Computed values

| formula | space group | case | theory | remark | result |
|---|---|---|---|---|---|
| Al2CS(11-20) surface | R3m, No. 160 | 3.5 Å thin film | PET-OMAD-S (machine-learned potential) | - | γ_surf 0.8 J m⁻² |
| In | Im-3m | (001) surface, 9.3 Å film | PBEsol | doubtful | DOS within ~0.2 eV of EF 0.471 states/eV per atom |